Simulation summary

With HSEsol, we obtain for IrRuPt2O8 [Immm] a largest local magnetic moment (spin contribution) of 1.155 μ_B. With LDA, we obtain for AsBrTe [#186] (remark: doubtful) a mean high-frequency relative permittivity of 15.14 and a n∞ (orientational average) of 3.891.